First-principles data

crystal & case & method & remark & tr(ε$_∞$)/3 \\
\hline
polar o-HfO$_2$ co-doped with cation-site Al (3.12%) and anion-site F (1.56%) & unstressed, disorder represented by a single Hf$_{31}$AlO$_{63}$F quasirandom cell & GGA-PBEsol & not checked against measurements & 5.05 \\
Ge-doped tetragonal Hf$_{0.5}$Zr$_{0.5}$O$_2$ (P42/nmc) with 9.38% of the cation sites substituted & unstressed, disorder represented by a single Zr$_{15}$Hf$_{14}$Ge$_3$O$_{64}$ quasirandom cell & LDA & not checked against measurements & 5.33 \\